Calculated properties

compound & case & functional & remark & ΔE$_{seg}$, most stable site, referenced to the like site in bulk Al$_{3}$Sc (negative for binding) [eV] \\
\hline
L1_2-Al$_{3}$Sc Σ5(210)[001] STGB with interstitial C & 0.89 solute atoms per nm² & DFT-r2SCAN & not checked against measurements & -0.41 \\